First-principles data

Q: What does PET-OMat-S (machine-learned potential) give for Ni7Mn (space group #65)?
A: The bulk modulus K is 176 GPa.

Task: estimate the EAM (force field) result for Ag3NiPt2 (space group #12) (at the lattice parameters of Pt2NiCu3).
Answer: bulk modulus K 379 GPa

Task: estimate the MACE-MPA-0 (machine-learned potential) result for TiAgCu4Co2 (space group #25).
Answer: bulk modulus K 129 GPa

Task: estimate the SevenNet-0 (machine-learned potential) result for Hf2Si (space group #189).
Answer: bulk modulus K 140 GPa

Task: estimate the HSE06 hybrid DFT result for NiCs2Br5 (space group #123).
Answer: bulk modulus K 10 GPa

Q: What does HSE06 hybrid DFT give for Ga2PdSc2 (space group #127)?
A: The bulk modulus K is 100 GPa.

Q: What does DFT-LDA give for IrSeF (space group P3m1) (remark: doubtful: it relaxed to a cell whose proportions differ from the given one's by over 8%)?
A: The bulk modulus K is 74 GPa.

Q: What does DFT (PBEsol) give for Sc2YAs3 (space group #139) (at the lattice parameters of YSc2Sb3)?
A: The bulk modulus K is 34 GPa.

Task: estimate the HSE06 hybrid DFT result for Mg4LaGa3 (space group P4/mmm).
Answer: bulk modulus K 52 GPa

Task: estimate the MACE-MPA-0 (machine-learned potential) result for YOs3B2 (space group P6/mmm).
Answer: bulk modulus K 228 GPa

Task: estimate the DFT (PBEsol) result for AgSr2O2I (space group #166).
Answer: bulk modulus K 50 GPa

Q: What does EAM (force field) give for MoNi (space group #221) (remark: doubtful: the cell is unstable against strain in DFT)?
A: The bulk modulus K is 186 GPa.